Computed values

| Compound | System | Functional | Remark | Result |
|---|---|---|---|---|
| non-crystalline Ga-Zn oxide of metal composition Ga:Zn = 1:1 | Zn atom (bonded to 5 O; 2.91 Å from the defect) at an O vacancy holding one H (charge +1; as H on metal; the missing O was bonded to 2 Ga and 2 Zn; nearest metals Zn at 1.6 Å, Zn at 1.9 Å, Ga at 3.1 Å, Zn at 3.1 Å and Ga at 3.2 Å) | LAK on r2SCAN geometries | such values missed their lab check; a learned potential made the glass; includes a lasting rearrangement of the glass | ⁶⁷Zn NMR quadrupolar coupling parameter C_Q -16.6 MHz |
| non-crystalline In-Zn oxide of metal composition In:Zn = 1:5 | In atom (with a share of the trapped electrons; neighbours O at 2.19, 2.20, 2.23 and 2.28 Å; nearest metal Zn at 2.91 Å; 1.93 Å from the defect) at an O vacancy (charge 0; the missing O was bonded to 3 In; nearest metals In at 1.8 Å, In at 1.9 Å, In at 2.3 Å, Zn at 3.1 Å and Zn at 3.2 Å) | DFT (r2SCAN) | such values missed their lab check, which had only other elements; a learned potential made the glass | nuclear quadrupole interaction constant C_Q(¹¹⁵In) 295 MHz; asymmetry parameter of the nuclear quadrupole interaction 0.15 |
| a-Si$_3$N$_4$ with 4.3 NH$_2$/nm² and 4.3 NH/nm² | reaction [C4H8O]* + Mo(CO)6 → [C4H8O]Mo(CO)5* + CO at a full inhibitor layer of butanal (bound by butanal → C4H8O*; 0.9 per nm²), simulation cell cross-section 1.16 nm² | HSE06-D3(BJ)//r2SCAN+rVV10 | not checked against measurements; a higher saddle may lie on the way; from a constrained structure, not a true saddle; its edge-sharing tetrahedra may be unusually reactive; one patch of a glass that a learned potential made; the slab has a lower form | TS energy relative to separated reactants 1.97 eV; activation barrier from the adsorbed state 2.66 eV |
| pristine NiSi(010) in the Pnma setting with b as the smallest lattice parameter | surface Ni atom (bonded to 4 Si, and to Al of the adsorbate; 0.1 Å below the adsorbate-free surface's top heavy atom) beside reacted AlMe2(OiPr) (split into C4H10AlO (on Ni and Si) and CH3 (on Si)), at a coverage of 0.44/nm² | PBEsol ΔSCF on r2SCAN+rVV10 geometries | its lab check passed, but had no case like this; the thin slab distorts; the surface is metastable, as it has a lower form; its calibration, in a metal, may not carry over; other products may be lower | BE(Ni 2p3/2) relative to the Fermi edge with single-line experimental calibration 853.21 eV |
| polycrystalline C11b MoSi2 interconnect line with a 1 nm nonconducting liner | 2:1 depth:width trench, 295 K, diffuse surface scattering, grain length = wire width | r2SCAN + a Boltzmann-Landauer line model | not checked against measurements; some of the line model's inputs missed their lab checks; the comparison may favor copper; the grain boundaries' resistance may depend on the cell; the grain boundaries' resistance may not be converged | resistance ratio versus Cu with 1 nm liner at 10 nm trench width 46.9; resistance ratio versus Cu with 1 nm liner at 20 nm trench width 39.8; resistance ratio versus Cu with 1 nm liner at 50 nm trench width 29.5 |
| mono-Cl-terminated Si(111), one Cl per top-layer Si | etch step Cl2(g) → Cl (held as an anion, near the surface but with no covalent bond to it) + Cl (on its neighbour Si and a further Si), with the surface's Si-Si parted (the first reaction of Cl2 near the Si-Si back bond of (*Si)3SiCl), 1.15 nm^2 surface supercell | transition-state theory on r2SCAN+rVV10 | this method missed its lab check on barriers; another bond may react more easily | base-10 logarithm of the forward rate per unoccupied site in s⁻¹, from the gas at 1 Torr, 25 °C -23.5; base-10 logarithm of the forward rate per unoccupied site in s⁻¹, from the gas at 1 Torr, 250 °C -12.3; base-10 logarithm of the forward rate per unoccupied site in s⁻¹, from the gas at 1 Torr, 600 °C -6.3; base-10 logarithm of the forward rate constant in s⁻¹ at 25 °C, with the adsorbed state as the initial state -16.2; base-10 logarithm of the forward rate constant in s⁻¹ at 250 °C, with the adsorbed state as the initial state -4.3 |
| wet-etch step in which HF in water breaks the Si-Ge bond of the SiGe cluster model SiH$_3$-GeH$_3$ | 3 additional explicit water molecules, 1 M etchant, associative mechanism | ωB97M-V/C-PCM//B3LYP-D4 | this method missed its lab check; the change with temperature is unreliable; ωB97M-V's barriers for Ge and SiGe are far above those from measured etch rates | log₁₀(k$_{TST}$/s⁻¹) per bond (80 °C, [etchant] = 1 M) -2.1 |
| clean (101) facet of anatase-phase TiO$_2$ | ordered monolayer of the sulfonic acid C12H26O3S (R-SO3H → RSO3* + H*, R = dodecyl, H* on a surface anion), coverage 2.58 molecules nm⁻², 1 per surface cell | rev-vdW-DF2 | - | number of tail bonds in the gauche conformation 0 per cell; mean number of adsorbate–substrate bonds 2 per molecule; average O–Ti bond length (molecule–surface) 2.09 Å |